First-principles data

With HSE06-D3(BJ)//r2SCAN+rVV10, we obtain for the reaction O-[C5H13O2Si]* + HfCp(NMe2)3 → O-Hf(C5H5)(NMe2)2* + [C5H13O2Si]NMe2 (HfCp(NMe2)3 = (cyclopentadienyl)tris(dimethylamido)hafnium) at a full inhibitor layer of trimethoxy(propyl)silane (bound by Si(nPr)(OMe)3 + H* → SiC5H13O2* + CH4O; 2.8 per nm²), less one molecule per cell, on a-SiO<sub>2</sub> slab with 4.1 surface OH per nm² (surface cell area 1.45 nm²) (remark: not checked against measurements; an unconfirmed saddle; one patch of a glass that a learned potential made; the slab has a lower form) a ΔE<sub>TS</sub> (vs. separated reactants) of 1.78 eV and an activation barrier from the adsorbed state of 2.74 eV.